First-principles data

Formula & System & Method & Remark & Result \\
\hline
otherwise hydrogen-covered (000-1) face of 4H-SiC with bilayer steps & reaction Br* + H* → HBr(g) (recombinative desorption) at an atom of a step's edge and a top atom bonded to it (Si-Br and C-H), 2.62 nm² cell & transition-state theory on r²SCAN+rVV10 & this method missed its lab check on barriers; the products lie above the transition state; the saddle may be that of another motion & log10(k/s⁻¹) at 1100 °C 1.9; log10(k/s⁻¹) at 1350 °C 3.9; log10(k/s⁻¹) at 1600 °C 5.4 \\
amorphous In-Ga-Zn oxide (In:Ga:Zn = 1:2:1) & O atom (bonded to 1 In, 1 Ga and 1 Zn; 2.99 Å from the defect) at an O vacancy holding two H (charge 0; as two H on metals; the missing O was bonded to 1 Ga and 3 Zn; nearest metals Zn at 1.7 Å, Zn at 1.9 Å, Zn at 1.9 Å, Ga at 2.4 Å and In at 3.5 Å) & HSE06 on r²SCAN geometries & such values missed their lab check; a learned potential made the glass; includes a lasting rearrangement of the glass & ¹⁷O NMR quadrupolar coupling parameter C_Q 5.16 MHz \\